Relaxed structures from a DFT study of the aqueous equilibrium [Ru(C2H3O2)2(H2O)4]⁺ ⇌ [Ru(C2H3O2)2(OH)(H2O)3] + H⁺; ligand, in any protonation state: acetate

They can include metastable forms and fragments. Learned potentials proposed many of the starting structures.

A dissolved species (4 C, 13 H, 8 O and 1 Ru atoms, doublet), relaxed in B3LYP-D4 in a continuum of water:
26
pbc="F F F"
Ru 0.724 0.714 -0.038
O 0.609 -0.839 1.318
C -0.314 -1.036 2.186
C -0.128 -2.227 3.096
O -1.318 -0.295 2.333
H -1.1 -2.671 3.35
H 0.336 -1.871 4.031
H 0.533 -2.978 2.645
O -0.48 -0.374 -1.254
C -0.905 -0.052 -2.432
C -1.824 -1.064 -3.069
O -0.605 1.006 -3.023
H -2.12 -0.748 -4.077
H -2.719 -1.185 -2.439
H -1.321 -2.042 -3.114
O 0.951 2.299 -1.438
O 2.342 -0.084 -0.735
O 1.794 1.814 1.401
O -1.01 1.67 0.728
H 1.861 2.35 -1.773
H 0.389 1.946 -2.198
H 2.655 -0.781 -0.134
H 2.513 2.371 1.056
H 2.183 1.275 2.112
H -1.714 1.826 0.078
H -1.334 0.976 1.391

A dissolved species (4 C, 11 H, 7 O and 1 Ru atoms, doublet), relaxed in B3LYP-D4 in a continuum of water:
23
pbc="F F F"
Ru 0.274 0.462 0.398
O -1.619 0.284 -0.297
C -2.509 -0.58 0.078
C -3.834 -0.471 -0.631
O -2.316 -1.442 0.958
H -4.281 0.511 -0.409
H -3.675 -0.52 -1.719
H -4.517 -1.268 -0.313
O 2.38 0.391 0.551
C 2.491 -0.396 -0.453
C 3.818 -0.919 -0.891
O 1.404 -0.725 -1.027
H 4.014 -1.858 -0.346
H 3.806 -1.14 -1.967
H 4.615 -0.204 -0.647
O 0.154 -1.215 1.66
O -0.183 1.568 1.909
O 0.422 2.124 -0.908
H -0.242 2.504 1.653
H 0.273 -0.964 2.592
H 0.786 2.922 -0.485
H -0.818 -1.457 1.553
H -0.444 2.393 -1.26

A dissolved species (4 C, 9 H, 6 O and 1 Ru atoms, doublet), relaxed in B3LYP-D4 in a continuum of water:
20
pbc="F F F"
Ru 0.161 -0.112 0.122
O 0.711 1.374 1.511
C -0.217 1.025 2.316
C -0.47 1.729 3.603
O -0.934 0.046 1.915
H 0.462 2.157 3.994
H -1.178 2.552 3.41
H -0.923 1.044 4.331
O 1.222 -0.232 -1.69
C 0.482 -1.186 -2.111
C 0.631 -1.781 -3.466
O -0.42 -1.561 -1.286
H 0.023 -1.188 -4.17
H 1.679 -1.735 -3.79
H 0.263 -2.815 -3.473
O -1.157 1.286 -0.787
O 1.366 -1.335 1.005
H -1.611 1.009 -1.601
H 1.736 -1.988 0.389
H -1.826 1.71 -0.222

A dissolved species (4 C, 13 H, 8 O and 1 Ru atoms, doublet), relaxed in B3LYP-D4 in a continuum of water:
26
pbc="F F F"
Ru 0.677 0.572 0.767
O 0.529 0.315 -1.298
C -0.264 0.941 -2.093
C -0.197 0.525 -3.542
O -1.063 1.837 -1.727
H -0.818 1.173 -4.172
H -0.548 -0.516 -3.629
H 0.847 0.547 -3.889
O -0.853 -0.732 0.979
C -0.78 -2.024 0.961
C -2.105 -2.733 1.078
O 0.286 -2.664 0.848
H -2.641 -2.373 1.969
H -1.967 -3.819 1.133
H -2.722 -2.483 0.2
O 2.174 -0.92 0.696
O 2.138 2.034 0.37
O 0.97 0.714 2.686
O -0.768 2.107 0.807
H 2.725 -0.906 1.497
H 1.602 -1.747 0.764
H 1.923 2.927 0.69
H 3.033 1.836 0.697
H 0.417 1.413 3.07
H -1.56 1.854 1.309
H -1.037 2.124 -0.17

A dissolved species with 12 outer waters (4 C, 37 H, 20 O and 1 Ru atoms, doublet), relaxed in B3LYP-D4 in a continuum of water:
62
pbc="F F F"
Ru 0.132 -0.794 -0.551
O -0.25 -2.401 0.723
C -1.181 -2.506 1.6
C -1.176 -3.771 2.421
O -2.041 -1.617 1.819
H -2.153 -3.933 2.894
H -0.416 -3.658 3.212
H -0.895 -4.638 1.808
O -1.386 -1.504 -1.723
C -1.762 -1.098 -2.881
C -2.956 -1.798 -3.473
O -1.172 -0.199 -3.534
H -3.484 -1.135 -4.171
H -3.634 -2.159 -2.689
H -2.588 -2.671 -4.038
O 0.564 0.803 -1.883
O 1.509 -1.837 -1.492
O 1.537 -0.156 0.784
O -1.276 0.407 0.417
H 1.516 0.73 -2.155
H 0 0.557 -2.671
H 1.721 -2.675 -1.036
H 1.984 0.726 0.664
H 1.455 -0.398 1.76
H -1.877 1.011 -0.126
H -1.801 -0.241 0.971
O 1.732 -4.196 0.203
H 0.986 -3.644 0.539
H 2.434 -4.091 0.862
O -1.32 4.103 0.587
H -1.567 4.97 0.942
H -1.031 3.555 1.355
O -1.176 0.001 4.023
H -1.62 -0.551 3.348
H -1.013 0.853 3.564
O 3.21 0.268 -2.056
H 3.353 0.774 -1.234
H 2.838 -0.6 -1.77
O 0.83 3.454 -1.074
H 0.547 2.576 -1.409
H 0.088 3.766 -0.51
O 2.804 2.105 0.221
H 3.262 2.6 0.916
H 2.132 2.724 -0.168
O -2.752 2.162 -0.815
H -2.353 2.957 -0.396
H -2.593 2.26 -1.785
O -2.363 2.315 -3.545
H -1.672 2.954 -3.779
H -1.947 1.435 -3.679
O -0.432 2.18 2.334
H -0.599 1.524 1.616
H 0.534 2.231 2.404
O 1.374 -0.856 3.293
H 0.489 -0.592 3.636
H 2.022 -0.316 3.801
O 1.286 -1.848 -4.197
H 1.388 -1.884 -3.212
H 0.524 -1.258 -4.319
O 3.242 0.671 4.677
H 4.059 0.769 4.163
H 2.934 1.582 4.814
